[PBEsol] YCo3Cu2 (P6/mmm): electronic DOS in a window of about ±0.4 eV centered on the Fermi energy = 0.918 states/eV per atom, spin polarization near the Fermi level = -50.92 %, maximum local spin moment = 1.334 μ_B
[vdW-DF3-opt1] ZrPdAl5 (P4/mmm): electronic DOS in a window of about ±0.4 eV centered on the Fermi energy = 0.392 states/eV per atom